First-principles data

crystal & space group & system & method & electronic density of states near the Fermi level (within about 0.2 eV) [states/eV per atom] \\
\hline
WTi$_{4}$ & No. 11 & (001) facet, 6.9 Å film & HSE & 0.912 \\
Hf3Ir3GaGe2 & P-62m & (10-10) surface, 22.5 Å film & r2SCAN+D3(BJ)-ATM & 0.408 \\